Calculations on K2FeRuO6 (R3m) with SCAN+rVV10 (remark: doubtful: it includes the strain energy of another functional's geometry) yield an energy relative to the composition-weighted average of KRuO3 and KFeO3 in their R-3m forms of -64.65 meV/atom.